First-principles data

[r2SCAN+U+rVV10] Li2Mn2Cl7 (C2/m): mean atoms-in-molecules (AIM) basin volume for Li = 4.0 Å3, mean atoms-in-molecules (AIM) basin volume for Mn = 11.5 Å3, mean atoms-in-molecules (AIM) basin volume for Cl = 32.4 Å3
[r2SCAN shifted to the HSE06 gap] rhombohedral lanthanum oxyfluoride: photon energy hν at the 1 per micron onset of direct absorption = 5.90 eV, calculated absorption onset relative to the band gap = 0.05 eV, photon energy hν at the 10 per micron onset of direct absorption = 6.87 eV, direct absorption coefficient at 589 nm = 0.00 per μm, maximum theoretical PV efficiency for a 0.5-micrometer-thick absorber (direct absorption only) = 0.0 %
[DFT (r2SCAN)] La₂MgPt₄Sb₃ (P4̄m2): D(EF) with spin-orbit interaction = 0.48 per eV per atom
[DFT (r2SCAN)] Ag₃NiSb₃S₈ (R3̄m) (remark: metallic, and in good metals electrons carry most of the heat): B/G = 2.47, vl = 4.53 km s⁻¹, transverse speed of sound = 2.32 km s⁻¹, average acoustic velocity = 2.60 km s⁻¹, Debye temperature (ΘD) = 282 K, minimum lattice contribution to the thermal conductivity = 0.68 W/(m K)